DFT results

- NbAs (I41md), free-standing 1.13 nm thick (112) film, 10 atomic layers, unlike faces with the top one Nb-terminated, with 3.2 F atoms/nm² adsorbed in an ordered layer on the top face, 300 K, current along [1-10]: r²SCAN (remark: not checked against measurements; magnetic here, unlike the bulk, perhaps spuriously; functionals differ widely on its moments; very sensitive to the Fermi level) ballistic conductance per unit width for a Fermi level shift of -0.2 eV 1.75 G₀/nm, ballistic conductance per unit width for a Fermi level shift of -0.1 eV 1.16 G₀/nm, ballistic conductance per unit width for a Fermi level shift of +0.1 eV 1.84 G₀/nm, ballistic conductance per unit width for a Fermi level shift of +0.2 eV 2.99 G₀/nm